formula & symmetry & system & method & remark & result \\
\hline
single Sn adatom on hydroxylated α-Al2O3(0001), with 15.3 bridging OH per nm² & - & unreacted with the surface & DFT-PBEsol & the same calculation in r2SCAN+rVV10 missed its lab check; the program warned about an electronic state & binding energy against the free atom (positive if bound) 1.24 eV \\
Si27C18O45H54 model of porous organosilicate glass (SiCOH) with two methyls for every three silicon atoms & - & one Ar atom & transition-state theory on PBE0-D3(BJ) on r²SCAN+rVV10 geometries & not checked against measurements; the glass is a bond-switching model; may be far too high, as there is hardly a barrier; uncertain by an order of magnitude or more; a real film may be far more permeable; in some cells the top is approximate, as no saddle converged & log10 of the permeability in mol/(m s Pa) (dilute gas, 25 °C, median over 5 cells) -11.1; log10 of the permeability in mol/(m s Pa) (dilute gas, 200 °C, median over 5 cells) -11.6; log10 of the permeability in mol/(m s Pa) (dilute gas, 400 °C, median over 5 cells) -11.9 \\
4H-SiC & - & B in an interstitial position, 4H polytype, charge +1, atom: Si with 4 C at 1.84 to 1.94 Å and 1 B at 2.21 Å, 2.2 Å from the defect & r²SCAN ΔSCF & such values missed their lab check; the frozen core may make Si's shifts 10 to 20% too large & core-level Si 2p binding-energy shift (relative to the same site in the perfect crystal) 1.03 eV; core-level Si 2p binding-energy shift (relative to the mean over Si's sites in the perfect crystal) 1.01 eV; initial-state part of the Si 2p shift (relative to the same site in the perfect crystal) 1.07 eV; final-state (screening) part of the Si 2p shift (relative to the same site in the perfect crystal) -0.04 eV \\
wurtzite GaN & P63mc & Fe on Ga's site next to interstitial N, charge -1, Cs symmetry, local vibrational mode: the 3rd highest of 3, in a phonon gap & DFT-r2SCAN & - & share of the mode's kinetic energy (on the defect's N) 0.40; share of the mode's kinetic energy (on an N 1.40 Å from the defect's N) 0.27; share of the mode's kinetic energy (on a Fe 1.89 Å from the defect's N) 0.04; angle of the motion from the c axis (for the defect's N) 29 degrees \\
gas-phase dissociative electron attachment e⁻ + GeHEt3 → GeEt3⁻ + H & - & - & PBE0-D3(BJ)//ωB97X-D3(BJ) & not checked against measurements & thermochemical threshold energy at 0 K 2.29 eV \\
wurtzite AlN & P63mc & Ga on Al's site, neutral, 1e20 defects/cm³, 300 K, relaxation-time approximation & HSE06 (partly with r²SCAN force constants) + T-matrix and Boltzmann transport & the same calculation in r2SCAN missed its lab check & phonon frequency (below which 50% of the heat is carried) 3.5 THz; phonon mean free path (below which 50% of the heat is carried) 430 nm \\
OH-terminated m-HfO2(-111) (terminal OH: 2.3 nm⁻², bridging OH: 2.3 nm⁻²) & - & C atom (bonded to 3 H and C) of intact adsorbed EtCOOH, θ = 0.76 nm⁻² & PBEsol ΔSCF on r²SCAN+rVV10 geometries & its lab check passed, but had no case like this; at best metastable, as a reacted form is lower & core-level C 1s binding energy (from the vacuum level of the adsorbate-free surface, calibrated to one measured line) 290.31 eV \\
Zr3Al3C5 & P63/mmc & r²SCAN geometry & LAK + Boltzmann transport with a constant mean free path & the same calculation in r2SCAN missed its lab check; so anisotropic that a polycrystal's value can lie far from the mean; numerically unsure, as it hardly conducts in one direction & ordinary weak-field Hall coefficient at 295 K (negative if electron-like) (field along a) -4.87 ×10⁻¹⁰ m³/C; ordinary weak-field Hall coefficient at 295 K (negative if electron-like) (field along c) -6.40 ×10⁻¹⁰ m³/C; ordinary weak-field Hall coefficient at 295 K (negative if electron-like) (averaged over directions) -5.38 ×10⁻¹⁰ m³/C \\
bare TiN(100) & - & reaction Ru(EtCp)(dmpd) → Ru(dmpd)* + EtCp* (Ru(EtCp)(dmpd) = (2,4-dimethylpentadienyl)(ethylcyclopentadienyl)ruthenium) at a full inhibitor layer of 3-hexyne (bound by hexyne → C6H9* + ½ H2; 2.8 per nm²), 1.78 nm² cell, gas at 10 Pa & transition-state theory on optB88-vdW//r²SCAN+rVV10 & not checked against measurements; a surface atom is drawn up, over an unknown barrier; from a constrained structure, not a true saddle; with estimated vibrations & Arrhenius activation energy of the reaction from the adsorbed state (250 °C) 5.10 eV; log10 of the rate constant of the reaction from the adsorbed state in s⁻¹ (250 °C) -35.3; log10 of the reaction probability per collision (250 °C) -45.2 \\
(101)-oriented α-cristobalite SiO2 with 4.9 single surface silanol groups per square nanometer & - & etch step (*O)3SiF + HCOOH(g) → (*O)2SiF(OCHO) + *OH (HCOOH breaking the Si-O back bond), periodic slab with a lateral area of 1.63 nm² & transition-state theory on rev-vdW-DF2//r²SCAN+rVV10 & r2SCAN+rVV10 missed its lab check on barriers & log10 of the rate of crossing the barrier in s⁻¹ (from the gas at 1 Torr, per free site, 25 °C) -13.0; log10 of the rate of crossing the barrier in s⁻¹ (from the gas at 1 Torr, per free site, 250 °C) -6.9; log10 of the rate of crossing the barrier in s⁻¹ (from the gas at 1 Torr, per free site, 600 °C) -3.4; log10 of the rate constant of crossing the barrier in s⁻¹ (from the adsorbed state, 25 °C) -11.5; log10 of the rate constant of crossing the barrier in s⁻¹ (from the adsorbed state, 250 °C) -1.3; log10 of the rate constant of crossing the barrier in s⁻¹ (from the adsorbed state, 600 °C) 4.2 \\
gaseous PO(OMe)2 & - & name: dimethoxooxophosphorus & binary-encounter-Bethe (BEB) theory on Hartree-Fock orbitals with an ωB97M-V threshold & not checked against measurements & total electron-impact ionization cross section at 10 eV 0.0879 Å²; total electron-impact ionization cross section at 12 eV 0.233 Å²; total electron-impact ionization cross section at 15 eV 0.790 Å²; total electron-impact ionization cross section at 20 eV 2.79 Å²; total electron-impact ionization cross section at 30 eV 6.64 Å²; total electron-impact ionization cross section at 50 eV 10.4 Å² \\
Rh_2 cluster on graphene & - & lowest in energy among the heaped or upright isomers & r²SCAN+rVV10 & - & shortest Rh-Rh distance within the cluster 2.36 Å; shortest distance to a surface C atom 2.26 Å; net Bader charge on the cluster 0.18 e; net Hirshfeld spin moment on the cluster 3.8 μB; adhesion energy against the free cluster frozen in this shape (positive if bound) 1.32 eV \\